Simulation summary

compound	symmetry	system	method	remark	result
TaRh2	Cmcm	(001) surface, 9.7 Å film	HISS	-	WF 4.65 eV
MgSnAt4	No. 12	two-dimensional (2D) nanosheet, layer number N = 1	r2SCAN+D3(BJ)	-	cleaving energy 0.20 J/m²
HfTiSnS6	-	neutral S monovacancy (V_S) (site 1 of 2) in a sheet, 36-site supercell	HISS+SOC	-	calculated max. energy gap near E_F 1.334 eV; calculated HOMO-LUMO gap 1.334 eV
Sr3Sn2O7	No. 63	Te substituting for Sn (Te_Sn), site fraction 1/4	r2SCAN meta-GGA	-	lattice constant a 20.69 angstrom; b 5.883 angstrom; c-axis length 5.780 angstrom; mean dopant–neighbour distance over the 6 closest atoms 2.137 angstrom; ΔV_atom/V_atom 3.220 %
Ta3WO6	No. 146	Zr substituting for Ta (Zr_Ta) (site 3 of 3), site fraction 1/12	r2SCAN+rVV10+SOC	doubtful: the cells may differ in a second way, such as a distortion that only some of them made, so their differences needn't come from the stated change	substitution energy -2.50 eV
cesium trifluorostannate (CsSnF3)	No. 62	neutral F monovacancy (V_F) (site 2 of 3), 40-site supercell	HSE06 hybrid DFT	-	calculated max. energy gap near E_F 2.176 eV; calculated HOMO-LUMO gap 1.659 eV; net spin magnetization integrated over the cell 1 μB; largest on-site spin moment 0.104 μB
RaCa2As2	No. 164	(11-20) facet, 7.3 Å slab	MS0	-	electron affinity χ 2.63 eV
SrLa4	No. 139	-	HSE06 hybrid DFT	doubtful: it includes the strain energy of another functional's geometry	formation enthalpy 0.05 eV atom⁻¹
Pb6S5	No. 12	(110) facet, 5.9 Å slab	HSE03	doubtful: it includes the strain energy of another functional's geometry	surface energy γ 0.23 J/m²
GdScO3	P21/m	-	GGA-PBEsol	-	Debye temperature derived from elastic moduli 390.1 K
Sn3GeO8	No. 8	neutral Sn monovacancy (V_Sn) (site 2 of 3), 36-atom supercell, referenced to the pure elements	PET-OMat-S+D3(BJ) (machine-learned potential)	-	ΔE_f 11.17 eV
CaS2C2O6F6	No. 148	two-dimensional (2D) nanosheet, thickness of 2 layers	HSEsol	-	ionisation energy 9.38 eV
MgPd5Al4	P4/mmm	-	PET-MAD-S 1.6 (machine-learned potential)	without LO-TO splitting	highest-frequency Γ mode without LO–TO splitting 322 1/cm
Mo12Ir2PtAl	No. 25	-	r2SCAN+SOC	-	DOS within ~0.4 eV of E_F 0.844 states/eV per atom
HfRhSi	No. 62	(010) facet, 7.8 Å slab	DFT-LDA	doubtful: it includes the strain energy of another functional's geometry	surface energy γ 2.92 J/m²
YHOS	No. 11	-	HSE06 hybrid DFT	-	atomic volume 15.4 Å³ per atom
La2CrIr3P4	No. 115	neutral La monovacancy (V_La), 30-atom supercell, referenced to the pure elements	PET-OMat-S (machine-learned potential)	not the ground state	ΔE_f 4.35 eV
NpAsS	No. 129	(100) facet, 5.7 Å slab	SOGGA	-	DOS within ~0.2 eV of E_F 2.107 states/eV per atom; spin polarization ratio near the Fermi energy 96.90 %; largest on-site spin moment 3.566 μB
PdNi3	No. 12	(010) facet, 5.2 Å slab	DFT-LDA	-	DOS within ~0.2 eV of E_F 1.984 states/eV per atom; spin polarization ratio near the Fermi energy -85.38 %; largest on-site spin moment 0.827 μB
rock-salt SnAs	Fm-3m	(110) surface, 8.1 Å film	GGA-PBEsol	doubtful	DOS within ~0.2 eV of E_F 0.545 states/eV per atom
Sc4SbTe3S	No. 8	-	GGA-PBEsol	-	calculated energy gap 0.00 eV
MgLaRhSi2	No. 119	Bi substituting for Si (Bi_Si), site fraction 1/10	r2SCAN meta-GGA	-	substitution energy 0.57 eV
Pb7Se3Te4	No. 8	neutral H in an interstitial position (H_i), 42-site supercell	HSE06 hybrid DFT	-	calculated max. energy gap near E_F 0.983 eV; calculated HOMO-LUMO gap 0.000 eV
Mg3Y3Au2Cu	P-62m	(10-10) surface, 13.0 Å film	HSE06 hybrid DFT	-	WF 3.20 eV
La6GeTe5	No. 12	Se substituting for Te (Se_Te) (site 3 of 3), site fraction 1/15	vdW-DF	-	DOS within ~0.4 eV of E_F 0.613 states/eV per atom
tetragonal germanium monophosphide	No. 107	neutral Ge-on-P antisite (Ge_P), 32-site supercell	r2SCAN+SOC	-	DOS within ~0.4 eV of E_F 0.236 states/eV per atom
HfTa3C2As2	No. 156	Pb substituting for As (Pb_As) (next to 3 Hf and 3 Ta), site fraction 1/8	r2SCAN+SOC	-	DOS within ~0.4 eV of E_F 0.256 states/eV per atom
vacancy-ordered double perovskite cesium hexaiodotellurate(IV)	-	S substituting for I (S_I), site fraction 1/24	r2SCAN meta-GGA	-	net spin magnetization integrated over the cell 1 μB; largest on-site spin moment 0.314 μB
HfGeO4	I41/amd	neutral H interstitial, 36-atom cell, from the pure elements	HSE06 hybrid DFT	-	ΔE_f 2.32 eV
RbBr2Cl	No. 8	(010) facet, 5.1 Å slab	GGA-PBEsol	-	calculated energy gap 2.41 eV
Ta5VC3	P3m1	-	MS1	-	DOS within ~0.4 eV of E_F 0.318 states/eV per atom
Ca2PdNi3As4	No. 115	In substituting for Pd (In_Pd), site fraction 1/4	HSE06 hybrid DFT	-	substitution energy 1.15 eV